Computed values

SCAN run on HfN6Ti4Zr (#5) (remark: doubtful: it includes the strain energy of another functional's geometry) finished: energy of mixing from HfTi2N3 and ZrTi2N3 in the C2/c structure = -0.118 meV/atom